DFT results

Crystal	Space group	Case	Method	Remark	Result
α-Ta	-	-	r²SCAN + spin-orbit coupling	not checked against measurements	ballistic conductance per area (across the (001) plane) 1.76 ×10¹⁵ S/m²; ballistic conductance per area (across the (110) plane) 1.70 ×10¹⁵ S/m²; ballistic conductance per area (across the (111) plane) 1.70 ×10¹⁵ S/m²; ballistic conductance per area (mean over all planes) 1.72 ×10¹⁵ S/m²
intermetallic Ca3Hg2	P4/mbm	crystal structure from r2SCAN	LAK	-	ballistic conductance per area (across the (001) plane) 0.445 ×10¹⁵ S/m²; ballistic conductance per area (across the (100) plane) 0.413 ×10¹⁵ S/m²; ballistic conductance per area (across the (110) plane) 0.428 ×10¹⁵ S/m²; ballistic conductance per area (across the (101) plane) 0.468 ×10¹⁵ S/m²; ballistic conductance per area (across the (111) plane) 0.476 ×10¹⁵ S/m²
intermetallic TiRe	Pm-3m	-	LAK	not checked against measurements	ballistic conductance per area (across the (001) plane) 1.24 ×10¹⁵ S/m²; ballistic conductance per area (across the (110) plane) 1.20 ×10¹⁵ S/m²; ballistic conductance per area (across the (111) plane) 1.20 ×10¹⁵ S/m²; ballistic conductance per area (mean over all planes) 1.21 ×10¹⁵ S/m²
cesium silver chloride CsAgCl3	I4/mmm	crystal structure from r2SCAN	DFT-r2SCAN	without dispersion, so weakly bound layers or chains may lie too far apart	ballistic conductance per area (across the (001) plane) 0.0596 ×10¹⁵ S/m²; ballistic conductance per area (across the (100) plane) 0.127 ×10¹⁵ S/m²; ballistic conductance per area (across the (110) plane) 0.121 ×10¹⁵ S/m²; ballistic conductance per area (across the (101) plane) 0.117 ×10¹⁵ S/m²; ballistic conductance per area (across the (111) plane) 0.120 ×10¹⁵ S/m²
intermetallic La2Zn5Pb	Cmcm	structure optimized with r2SCAN, axes chosen so that b > c > a	LAK	-	ballistic conductance per area (across the (111) plane) 0.348 ×10¹⁵ S/m²
strontium gold silicide SrAu2Si2	I4/mmm	crystal structure from r2SCAN	DFT-PBEsol	-	ballistic conductance per area (across the (001) plane) 0.584 ×10¹⁵ S/m²; ballistic conductance per area (across the (100) plane) 0.511 ×10¹⁵ S/m²; ballistic conductance per area (across the (110) plane) 0.493 ×10¹⁵ S/m²; ballistic conductance per area (across the (101) plane) 0.519 ×10¹⁵ S/m²; ballistic conductance per area (across the (111) plane) 0.501 ×10¹⁵ S/m²
NaTl-type LiZn	Fd-3m	r2SCAN structure	DFT-PBEsol	-	ballistic conductance per area (across the (001) plane) 0.892 ×10¹⁵ S/m²; ballistic conductance per area (across the (110) plane) 0.866 ×10¹⁵ S/m²; ballistic conductance per area (across the (111) plane) 0.893 ×10¹⁵ S/m²
Ca2Pd3Sb4	I4/mmm	r2SCAN structure	LAK	-	ballistic conductance per area (across the (001) plane) 0.119 ×10¹⁵ S/m²; ballistic conductance per area (across the (100) plane) 0.434 ×10¹⁵ S/m²; ballistic conductance per area (across the (110) plane) 0.471 ×10¹⁵ S/m²; ballistic conductance per area (across the (101) plane) 0.432 ×10¹⁵ S/m²; ballistic conductance per area (across the (111) plane) 0.470 ×10¹⁵ S/m²